Calculated properties

Compound & Symmetry & Case & Method & Lowest optical-branch frequency at the BZ center (negative for an imaginary mode) [cm⁻¹] \\
\hline
A15 RhNb3 & - & uniaxial [110] strain of +0.5% & PET-OMat-S (machine-learned potential) & 116.5 \\
yttrium orthoarsenate & I4_1/a & lattice parameters set to ScAsO4 values & DFT (PBEsol) & 150.2 \\